Simulation summary

At the HSE06 level, a (100) slab of YCoRuGe$_2$ (I$\bar{4}$m2, No. 119) (8.1 Å film) shows a DOS near E$_F$ (about ±0.2 eV) of 0.387 states/eV per atom. At the LDA level, CaY$_2$O$_2$ (I4/mmm, No. 139) shows a DOS near E$_F$ (about ±0.2 eV) of 0.651 states/eV per atom. According to GGA-PBEsol, a (10$\bar{1}$0) slab of Sr$_2$CaAg$_6$ (P6/mmm, No. 191) (7.1 Å film) has a DOS near E$_F$ (about ±0.2 eV) of 0.337 states/eV per atom. At the BEEF-vdW level, a (100) slab of V$_3$Ga$_2$ (P4/mbm, No. 127) (13.0 Å film) shows a DOS near E$_F$ (about ±0.2 eV) of 0.880 states/eV per atom.